DFT results

| Crystal | Symmetry | Functional | Result |
|---|---|---|---|
| InGaAl₂P₄ | P4̄m2, No. 115 | DFT-PBEsol | modulus of rigidity (Hill average) 42.88 GPa; E_VRH 109.3 GPa; elastic stiffness c11 147.8 GPa; elastic stiffness c12 34.54 GPa; elastic stiffness c13 61.50 GPa |
| Na₂GaAlO₄ | I4̄, No. 82 | PET-MAD-S 1.6 (machine-learned potential) | modulus of rigidity (Hill average) 36.23 GPa; E_VRH 94.32 GPa; elastic stiffness c11 162.3 GPa; elastic stiffness c12 46.38 GPa; elastic stiffness c13 71.08 GPa; elastic stiffness c33 72.62 GPa |
| La₄Pd₃PtBi₄ | P4̄3m, No. 215 | PET-OMat-S (machine-learned potential) | modulus of rigidity (Hill average) 33.01 GPa; E_VRH 85.92 GPa; elastic stiffness c11 125.7 GPa; elastic stiffness c12 45.25 GPa; elastic stiffness c44 28.91 GPa; Poisson's ratio νH in the Hill approximation 0.301 |
| Zr₆Ti₄AgAu | I4/mmm, No. 139 | PET-MAD-S 1.6 (machine-learned potential) | modulus of rigidity (Hill average) 30.60 GPa; E_VRH 82.59 GPa; elastic stiffness c11 115.2 GPa; elastic stiffness c12 76.10 GPa; elastic stiffness c13 83.14 GPa; elastic stiffness c33 109.1 GPa |